First-principles data

With r2SCAN, we obtain for CoAu2Ba2O2Se2 in I4/mmm, No. 139 (remark: doubtful) a volume of 19.7 Å³ per atom.
Calculations on KCuCl2 in R-3m with optB88-vdW yield a volume of 34.9 Å³ per atom.
Calculations on potassium hydrosulfide in P21/m, No. 11 with PET-OMat-S (machine-learned potential) yield a volume of 24.1 Å³ per atom.
Calculations on SrAg2SiSe4 in I-42m with HSE06 yield a volume of 25.3 Å³ per atom.